Calculated properties

formula	method	remark	formation energy when neutral (from diamond-structure Ge and α-S) [eV]
S-substitutional Ge in freestanding ML 2H-MoS₂	rev-vdW-DF2	not checked against measurements	3.17